Simulation summary

Q: What does r²SCAN+U give for CrVO$_3$ (chromium vanadium oxide) (space group R3c)?
A: The ΔH$_f$ is -2.44 eV per atom.

Task: estimate the r²SCAN result for KLiGeF$_6$ (space group F$\bar{4}$3m).
Answer: calculated density 3.30 g/cm^3, formation energy with respect to competing phases 29 meV atom⁻¹ and cohesive energy per atom 4.24 eV per atom

In experiments on NaNbO3 (orthorhombic, Pbcm), the formation enthalpy is -1287 kJ/mol (298 K).
Task: estimate the GGA-PBE result for cubic sodium niobate.
Answer: ΔH$_f$ -2.48 eV per atom

Q: What does r²SCAN give for MnPO$_4$ (manganese(III) phosphate) (space group C2/c)?
A: The magnetic moment is 0.67 Bohr magnetons per atom.